With transition-state theory on r2SCAN+rVV10 (no better than guessing on published processes), we obtain for the initial uptake of HfCl4 after the inhibitor benzotriazole (100 Pa; a full layer wherever it stays) on bare W(110) versus amorphous Si3N4 with 4.3 NH2 and 4.3 NH per nm² (precursor at 10 Pa) (remark: this method missed its lab check on sticking probabilities; first steps on ideal surfaces, not a film's selectivity; one patch of a glass that a learned potential made; the limits are for a further step that takes 1 s or no time; the slab has a lower form; this approach missed its lab check on selectivity; uptake on Si3N4 is rough; uptake on W(110) may be too high) a lower bound on log10(r<sub>uptake</sub> on W(110) / r<sub>uptake</sub> on Si<sub>3</sub>N<sub>4</sub>) at 350 °C of 13.5 and an upper limit of log10 of the uptake rate on W(110) over that on Si<sub>3</sub>N<sub>4</sub> at 350 °C of 16.2.
With DFT-r2SCAN, we obtain for a Zn atom (neighbours O at 1.93, 1.93, 2.02 and 2.06 Å; nearest metal Ga at 2.85 Å; 5.6 Å from the defect) at an O vacancy (charge +1; the missing O was bonded to 1 Ga and 3 Zn; nearest metals Ga at 1.6 Å, Zn at 2.3 Å, Zn at 2.4 Å, Zn at 2.5 Å and Ga at 3.5 Å) in a-Ga-Zn-O (cation ratio Ga:Zn = 1:2) (remark: a learned potential made the glass; this form is never the stable one in HSE06) a l = 0 component of the spin population in the atom's PAW augmentation sphere of 0.002 electrons, a p spin population ρ<sub>p</sub> inside the atom's PAW sphere of 0.002 electrons and a net spin of d character in the atom's projector augmented-wave sphere of 0.001 electrons.
With rev-vdW-DF2 on r2SCAN+rVV10 geometries, we obtain for the reaction Sr-O + H2O → Sr-OH + H-O of one molecule with one Sr-O bond in amorphous SrTiO3 (at one 2.59 Å bond picked as typical, with the attacked Sr bonded to 7 O, and the leaving O to 1 Ti and 3 Sr at angles of 106°, 110° and 118° to the bond) (remark: not checked against measurements; a learned potential made the glass; other bonds change too; the search is unsure in glasses with a metal) an energy of the pre-reaction complex relative to the gas-phase molecule and the bare glass of -0.07 eV.
Calculations on the reaction HfCp(NMe2)3 → Hf(C5H5)(NMe2)2* + NMe2* (dissociative adsorption) on bare Si(100) with asymmetric dimers in a p(2×2) arrangement (cell cross-section 1.18 nm² parallel to the surface) with r2SCAN+rVV10 (remark: the saddle covers only a later part of the step) yield a ZPE(TS) − ZPE(initial state of the path) of 0.00 eV and a ZPE contribution to the saddle-point energy relative to the separated reactants of 0.07 eV.
With r2SCAN+rVV10, we obtain for one CO2 molecule in organosilica glass (SiCOH) with Si:CH3 = 3:2 (model composition Si<sub>27</sub>C<sub>18</sub>O<sub>45</sub>H<sub>54</sub>) (site of lowest insertion energy in one supercell, nearest atom of the unperturbed glass 2.53 Å from its center, tightest contact O–H 2.45 Å, thermal motion neglected) (remark: the glass is a bond-switching model) a highest harmonic vibrational wavenumber of the guest in the rigid glass of 2410 cm^-1, a 2nd highest guest harmonic frequency in the frozen-host approximation of 1360 cm^-1, a rigid-host harmonic frequency ω of guest mode 3 (in descending order of frequency) of 640 cm^-1, a 4th highest harmonic frequency of the guest (host atoms fixed) of 630 cm^-1, a 5th highest harmonic frequency of the guest (host atoms fixed) of 120 cm^-1 and a 6th highest harmonic frequency of the guest (host atoms fixed) of 110 cm^-1.
Calculations on the gas-phase dissociative ionization e⁻ + AsMe → As + CH3⁺ + 2 e⁻ with PBE0-D3(BJ)//ωB97X-D3(BJ) (remark: not checked against measurements) yield a minimum energy thermochemically required for the reaction at 0 K of 12.41 eV.
With DFT-HSE06, we obtain for polar orthorhombic (space group No. 29) ZrO<sub>2</sub> co-substituted with La (6.25% of cation sites) and Y (6.25% of cation sites) plus compensating O-site vacancies (3.12% of O sites) (zero stress, single Zr<sub>28</sub>La<sub>2</sub>Y<sub>2</sub>O<sub>62</sub> SQS, single domain, axis 1 ∥ long axis, axis 3 ∥ P (fluorite reference)) (remark: not checked against measurements; the polar phase is strongly distorted) a piezoelectric constant e<sub>31</sub> of 0.29 C/m², a piezoelectric constant e<sub>32</sub> of -0.83 C/m², a piezoelectric constant e<sub>15</sub> of 0.03 C/m² and a piezoelectric constant e<sub>24</sub> of 0.83 C/m².
With B2GP-PLYP-D3(BJ)//ωB97X-D3(BJ), we obtain for the gas-phase DEA reaction HOCl + e⁻ → ClO⁻ + H (remark: not checked against measurements) a minimum energy thermochemically required for the reaction at 0 K of 1.70 eV.
With LAK ΔSCF on r2SCAN geometries, we obtain for the nearest metal to an H on metal at an O vacancy holding one H (charge +1) in amorphous oxide with a metal composition of In:Ga:Zn = 1:2:1 (remark: not checked against measurements; a learned potential made the glass; some sites include a lasting rearrangement of the glass) a Ga 2p ΔBE spread (1σ over the 8 selected sites that are Ga) of 0.16 eV.
Calculations on pseudomorphic Ta on Fe(100) with r2SCAN+rVV10 (remark: this method missed its lab check on wetting) yield an energy change per atom on transferring metal from its unstrained bulk to monolayer 1 (negative when it wets) of 0.33 eV, an energy per atom to add ML 2, referenced to strain-free bulk metal of 0.11 eV, an energy per atom to add ML 3, referenced to strain-free bulk metal of 0.20 eV, a change in surface energy on adding the first monolayer, relative to the bulk metal of 0.65 J m⁻², an average energy per atom to desorb the whole first monolayer as free atoms of 7.97 eV and an energy per film atom to move the first monolayer from on top of the substrate to just below its top layer of -0.01 eV.
Calculations on the reaction TiHI3* → TiI3* + H* on Al-terminated Al3Ti(110) with optB88-vdW//rev-vdW-DF2 (remark: this method puts whole depositions too far uphill) yield a surface reaction energy ΔE, each adsorbate in its own cell of 0.31 eV.
Calculations on *CH<sub>3</sub>CH(CH<sub>3</sub>)O → *CH<sub>3</sub>C(CH<sub>3</sub>)O + *H over Cu(111) with r2SCAN+rVV10//rev-vdW-DF2 (remark: the same calculation in rev-vdW-DF2 missed its lab check) yield an activation energy from the adsorbed reactant of 1.18 eV.
Calculations on acetic acid adsorbed on amorphous Si2N2O with 1.7 NH2, 3.4 OH and 3.4 NH per nm² (intact molecule, surface coverage 0.85 nm^-2) with r2SCAN+rVV10 (remark: not checked against measurements; one small patch, and a learned potential made the glass; the surface is metastable, as it has a lower form) yield an E<sub>ads</sub> (negative for stable adsorption) of -1.05 eV.
With r2SCAN+rVV10, we obtain for the etch step *TiF + HF(g) → *TiF-F + H (on 1 OH) (HF splitting its H-F bond; once the site has reacted with 1 HF) on bare anatase TiO2(001) (1.28 nm² cell) a titanium-fluorine distance in the transition-state geometry, for the bond that forms of 2.59 angstrom, an interatomic F-H distance in the activated complex (bond cleaved by the reaction) of 0.94 angstrom and a minimum possible magnitude of the TS imaginary frequency of 75 cm^-1.
With LDA on r2SCAN+rVV10 geometries, we obtain for an unsupported 8-cation-layer (100) slab cleaved from ferroelectric o-ZrO<sub>2</sub> (Pca21) (bare slab, polar direction along c) (remark: not checked against measurements) a γ<sub>surf</sub> (mean of both faces) of 1.75 J m⁻², an energy above the bulk monoclinic (P21/c) polymorph of 390.5 meV per cation, a parent bulk phase energy with the monoclinic (P21/c) bulk set to zero of 40.1 meV per cation and an absolute value of the vacuum-level discontinuity across the film of 0.00 eV.
Calculations on the gas-phase reaction Sc(Me-amd)3 → Sc(CH3NC(CH3)NCH2)(Me-amd) + HMe-amd (HMe-amd: N,N'-dimethylacetamidine, Me-amd: N,N'-dimethylacetamidinate) with transition-state theory on ωB97M(2)//PBE0-D3(BJ) with Lindemann falloff (remark: the same calculation in ωB97M-V missed its lab check on main-group rates; the saddle lies below the separated products; a bond opens before this saddle, over an unknown barrier) yield an upper bound on the rate constant as log10(k/s⁻¹), 300 °C, 100 Pa N<sub>2</sub> of -9.5.
With transition-state theory on r2SCAN+rVV10, we obtain for the reaction Ru(EtCp)2 → C14H17Ru* + H* (by C-H scission; Ru(EtCp)2 = bis(ethylcyclopentadienyl)ruthenium) at a full inhibitor layer of aniline (bound by aniline → C6H6N* + ½ H2; 1.9 per nm²), less one molecule per cell, on bare Ru(0001) (1.57 nm² cell, gas at 10 Pa) (remark: not checked against measurements; with estimated vibrations) an Arrhenius E<sub>a</sub> of the reaction from the adsorbed state at 250 °C of 0.36 eV, a lg(A/s⁻¹) for the forward reaction of the adsorbed reactant, T = 250 °C of 13.1, a decadic logarithm of the rate coefficient in s⁻¹ for reaction out of the adsorbed state at 250 °C of 9.6, a lg(k<sub>rev</sub>/s⁻¹), T = 250 °C of 6.2 and a log10 of the reaction probability at 250 °C of 0.0.
With LAK on r2SCAN geometries, we obtain for an In atom (bonded to 5 O; 2.15 Å from the defect) at an O vacancy holding one H (charge -1; as H on metal; the missing O was bonded to 1 In, 1 Ga and 1 Zn; nearest metals In at 2.2 Å, In at 2.6 Å, Ga at 3.3 Å, Zn at 3.6 Å and Ga at 3.8 Å) in amorphous oxide with a metal composition of In:Ga:Zn = 2:1:1 (remark: such values missed their lab check, which had only other elements; a learned potential made the glass; it may ionize in a larger cell; metals trap two of the electrons, and in HSE06 such forms are almost never as stable as charge +1; includes a lasting rearrangement of the glass) a ¹¹⁵In quadrupole coupling C_Q (eQV_zz/h) of 298 MHz.
With transition-state theory with Eckart tunneling on r2SCAN-D4//ωB97X-D3(BJ), we obtain for the gas-phase ligand exchange MoH2Cp2 + BCl3 → MoHCp2Cl + BHCl2 (remark: not checked against measurements) a log₁₀ of the second-order rate constant (cm³ molecule⁻¹ s⁻¹) in the infinite-pressure limit at 100 °C of -20.8, a log₁₀ of the second-order rate constant (cm³ molecule⁻¹ s⁻¹) in the infinite-pressure limit at 200 °C of -19.7, a log₁₀ of the second-order rate constant (cm³ molecule⁻¹ s⁻¹) in the infinite-pressure limit at 300 °C of -18.9 and a log₁₀ of the second-order rate constant (cm³ molecule⁻¹ s⁻¹) in the infinite-pressure limit at 400 °C of -18.3.
With CCSD(T)//ωB97X-D3(BJ), we obtain for gaseous HfMe4 (name: tetramethylhafnium) (remark: not checked against measurements; the ion is at best metastable) an adiabatic electron affinity of -0.19 eV and an anion VDE of 0.57 eV.
Calculations on an Au dopant on a Sc site in scandium trialuminide (space group Pm-3m, #221) (rich conditions defined by equilibrium with the elemental solids or by vacancy formation energies falling to zero, other intermetallic or compound phases disregarded) with optB86b-vdW on r2SCAN geometries (remark: not checked against measurements) yield a defect formation energy of dissolved Au, Al-rich chemical potentials, bulk Au reference of 0.49 eV and a defect formation energy of dissolved Au, Sc-rich chemical potentials, bulk Au reference of 2.41 eV.
Calculations on the reaction [C11H19O2]* + Ru(tmm)(CO)3 → [C11H19O2]Ru(tmm)(CO)2* + CO (Ru(tmm)(CO)3 = tricarbonyl(trimethylenemethane)ruthenium) at a full inhibitor layer of 2,2,6,6-tetramethyl-3,5-heptanedione (enol) (bound by Hthd + OH* → C11H19O2* + H2O; 1.4 per nm²) on a-SiO<sub>2</sub> (4.1 OH/nm²) (cell footprint 1.45 nm²) with r2SCAN+rVV10 (remark: an unconfirmed saddle; one patch of a glass that a learned potential made; the reference layer relaxed to a lower form; the slab has a lower form) yield a reacting Ru–O bond distance at the saddle point of 2.60 angstrom and a reacting Ru–C bond distance at the saddle point of 2.66 angstrom.
Calculations on an O atom (bonded to 3 In and 1 Ga; 3.15 Å from the defect) at interstitial H (charge +1; as a hydroxyl; nearest metals Ga at 2.4 Å, In at 2.4 Å, Ga at 2.6 Å, Ga at 2.6 Å and In at 2.8 Å) in a-In-Ga-O (cation ratio In:Ga = 2:1) with LAK on r2SCAN geometries (remark: such values missed their lab check; a learned potential made the glass; includes a lasting rearrangement of the glass) yield an electric quadrupole coupling constant C_Q of the O-17 nucleus of -3.20 MHz.
With DFT-r2SCAN, we obtain for an O atom (bonded to 1 In and 2 Ga; 3.11 Å from the defect) at interstitial H (charge -1; as H on metal; nearest metals In at 1.8 Å, In at 1.9 Å, Ga at 2.7 Å, Ga at 3.2 Å and In at 3.4 Å) in amorphous oxide with a metal composition of In:Ga:Zn = 2:2:1 (remark: not checked against measurements; a learned potential made the glass; usually not the lowest form at this charge; without the cell's charged background, about 0.2 eV higher per unit of positive charge; with the core hole its sign may differ) an initial-state O 1s core-level shift (CLS) from the mean O binding energy in the defect-free film of -0.07 eV and an initial-state ΔBE(O 1s) vs. the same atom without the defect of -0.14 eV.